Task: estimate the harmonic transition-state theory on RPBE//rev-vdW-DF2 result for the reaction Si3H8* → SiH3SiH2SiH2* + H* on Si-terminated C54-TiSi2(111) precovered with 15.4 F per nm² (1.36 nm² cell) (remark: the surface itself rearranges; the layer rearranges into a lower form than its reference; an adsorbed state may be short-lived; it may split as it lands; the layer has a lower arrangement that the search missed; counts from the reactant's rearranged layer; may include a further rebuilding of the surface; the reactant is unbound in this method, so this means little).
Answer: decadic logarithm of the forward rate coefficient in s⁻¹ at 200 °C -12.1, decadic logarithm of the forward rate coefficient in s⁻¹ at 300 °C -8.0 and decadic logarithm of the forward rate coefficient in s⁻¹ at 400 °C -5.1

Q: What does harmonic transition-state theory on RPBE//rev-vdW-DF2 give for the reaction RhH(CO)4* → RhH(CO)3* + CO* on Rh(111) precovered with 7.9 CO per nm² (1.01 nm² cell) (remark: the saddle has no imaginary mode on a rigid slab; may be too fast, as any rise to the separated fragments isn't counted)?
A: The log10 of the reactive sticking probability at 300 °C, assuming no blocking by the layer is -8.0.

Task: estimate the HSE06 on r²SCAN geometries result for a Zn atom (bonded to 4 O; 3.83 Å from the defect) at interstitial H (charge -1; as H on metal; nearest metals In at 1.9 Å, In at 1.9 Å, Ga at 3.2 Å, Ga at 3.3 Å and Ga at 3.3 Å) in a-InGaZnO (In:Ga:Zn = 3:1:1) (remark: such values missed their lab check; a learned potential made the glass; usually not the lowest form at this charge).
Answer: zinc-67 quadrupolar coupling C_Q 14.5 MHz

Task: estimate the DFT-HSE06 result for the gallium–gold complex (Ga_Si–Au_Si) in Si-I (charge 0, spin 1, about C3v symmetry, nucleus: Ga with 3 Si at 2.39 Å and 1 Au at 2.66 Å, part of the defect, 2.66 Å from the atom with the most spin) (remark: the ground state is unsure).
Answer: integrated spin magnetization in the atom's Voronoi volume 0.020 electrons, spin-up minus spin-down s occupation in the atom's PAW sphere -0.003 electrons, p-projected spin magnetization within the atom's PAW sphere 0.013 electrons and d contribution to the site's PAW-sphere spin magnetisation 0.012 electrons

Q: What does TASK on r²SCAN geometries give for Si3Ge (space group P-4m2) in which Se replaces 6.25% of the Ge atoms (7.5×10²⁰ cm⁻³) (neutral dopants arranged periodically in an ordered alloy, fixed undoped r2SCAN cell, without spin-orbit interaction) (remark: not checked against measurements; its carriers are neither clearly free nor bound)?
A: The height of the conduction valley at 0.33 of the Γ-to-Z distance above the conduction band minimum in the pristine host is 0.254 eV.

Q: What does LC-ωPBE-D3(BJ)/SMD//B3LYP-D4 give for the aqueous cleavage of the In-P bond of In(OH)2(H2O)-PH2 (a cluster model of InP) by OH⁻ (1 further explicit water, etchant at 1 mol/L, hydrolysis) (remark: this method missed its lab check; the metal has fewer neighbors than in many solids, so may react far more easily than its film; the metal may hold too few waters; with so few waters the barrier may be far off; ωB97M-V's barriers on metals are below measured ones)?
A: The free energy of activation ΔG_act (25 °C, max. rise from reactants or any prior minimum) is 108.6 kJ/mol and the log10 of the reaction rate per bond in 1/s from the Eyring equation at 25 °C with 1 M etchant is -6.2.

Task: estimate the DFT-r2SCAN result for a Ga atom (bonded to 4 O; 3.52 Å from the defect) at interstitial H (charge +1; as a hydroxyl; nearest metals Ga at 2.4 Å, Zn at 2.5 Å, In at 2.9 Å, Zn at 3.0 Å and Ga at 3.3 Å) in amorphous InGaZnO4 (cooled at 3 K/ps) (remark: not checked against measurements; a learned potential made the glass; without the cell's charged background, about 0.2 eV higher per unit of positive charge; with the core hole its sign may differ).
Answer: Ga 1s binding energy shift without final-state effects, relative to the Ga average in the defect-free film -0.16 eV and initial-state Ga 1s core-level binding energy shift relative to the same atom in the defect-free structure -0.01 eV

Task: estimate the PBEsol on r²SCAN geometries result for vacancy-mediated iridium diffusion in NiSi2 (Fm-3m) (initial Ir substitution on the Si sublattice with an Si vacancy, most stable pair places Ir on a Ni site, chemical-potential bounds set by the pure elements or zero vacancy formation energy, no other compounds considered) (remark: the same calculation in r2SCAN missed its lab check; may not be converged with the cell's size; an upper bound; diffusion in real samples may be far faster).
Answer: Q with thermal equilibrium vacancies (Ni-rich limit) 1.63 eV and Q with thermal equilibrium vacancies (Si-rich limit) 2.31 eV

Task: estimate the RPBE result for RhSi (P2_13) (B20 structure, relaxed shear on (001) along [100]) (remark: the same calculation in r2SCAN missed its lab check).
Answer: theoretical shear strength at the first true-stress peak 10.8 GPa

Q: What does DD-r²SCAN give for a vacancy of Mg in MgO (Fm-3m) (net spin 2 μB at charge 0 and 1 μB at charge -1) (remark: such values missed their lab check)?
A: The emission FWHM at 0 K for electron capture in charge state 0 is 0.78 eV.

Task: estimate the DFT-HSE06 result for the vacancy–titanium complex (Va_In–Ti_In) in bixbyite In2O3 (6-fold O-coordinated In site (mean distance 2.18 Å) and 6-fold O-coordinated In site (mean distance 2.19 Å), total magnetic moment 1 μB for q = +1 and 0 μB for q = 0) (remark: one charge is never the lowest (negative U); the host also self-traps holes; such barriers missed their lab check, and real ones can be far lower).
Answer: Eb (Marcus), hole capture, q = 0 0.03 eV

Q: What does DFT-PBEsol give for the band of the C-C stretch of CH3 bonded to C (mixed with the antisymmetric N-C stretch of CH2 bonded to C and N; the highest in wavenumber of 3 such; one mode per cell) at the reacting site after the step O-H* + SiMe3(NEt2) → O-SiMe2(NEt2)* + CH4 on α-cristobalite SiO2(101) with 4.9 single silanols per nm² (1.6 nm² cell) (remark: the product may have lower forms)?
A: The avg. bond length (stretching bonds) is 1.519 Å.

Q: What does HSE06 (partly with r²SCAN force constants) + T-matrix and Boltzmann transport give for a vacant O lattice site in rutile GeO2 (neutral defect, directionally averaged) (remark: the same calculation in r2SCAN missed its lab check; a lower structure may have been missed; this charge state may not be the stable one)?
A: The number density of defects degrading the 300 K lattice thermal conductivity by 10% is 2e+19 cm^-3 and the number density of defects degrading the 300 K lattice thermal conductivity by 50% is 3.3e+20 cm^-3.

Task: estimate the binary-encounter-Bethe (BEB) theory on G0W0 levels//ωB97X-D3(BJ) result for gaseous SnMe(NH2)3 (name: triamido(methyl)tin) (remark: not checked against measurements).
Answer: total ionisation cross section σ_ion for 10 eV electrons 0.177 Å², total ionisation cross section σ_ion for 12 eV electrons 0.979 Å², total ionisation cross section σ_ion for 15 eV electrons 2.72 Å², total ionisation cross section σ_ion for 20 eV electrons 6.28 Å², total ionisation cross section σ_ion for 30 eV electrons 11.2 Å² and total ionisation cross section σ_ion for 50 eV electrons 15.1 Å²

Task: estimate the RPBE on rescaled rev-vdW-DF2 geometries result for Nb_Si in IrSi(011) (Si-terminated, top-plane site) (c > a > b cell setting) (remark: the same calculation in rev-vdW-DF2 missed its lab check on pure metals).
Answer: substitution energy of Nb for Si relative to bulk Nb and bulk Si 1.31 eV

Task: estimate the HISS result for B on C's site with added H near the interface of SiO2 on 4H-SiC(11-20) (2.2 Å into the 4H-SiC from interface 1) (remark: one site in one model; shallow levels aren't counted; the passivant doesn't stay bonded at the defect; includes a wider rearrangement of the stack; its depth differs with its charge).
Answer: q(EF = E_VBM), 4H-SiC 3 e and most stable charge state when EF lies at the CBM of 4H-SiC -1 e